{"formula": "GaAl2N2P", "sg": "P21", "xc": "SCAN", "remark": "doubtful: it includes the strain energy of another functional's geometry", "E_f [eV/atom]": -0.95}
{"formula": "ScIn2AlN4", "sg": "Cmmm", "case": "at 3 GPa", "xc": "DFT (PBEsol)", "average volume per atom [A^3/atom]": 11.1}
{"formula": "CdZn3S2Te2", "sg": "Pm", "xc": "LMBJ", "computed E_gap [eV]": 1.72}
{"formula": "NaSr2AcTe2Se2", "sg": "P2/m", "case": "+1% uniaxial deformation along [010]", "xc": "r2SCAN meta-GGA", "lowest optical phonon frequency at Γ (imaginary shown as negative) [cm^-1]": 44.97, "mean clamped-ion dielectric constant": 5.257, "directionally averaged long-wavelength refractive index": 2.293}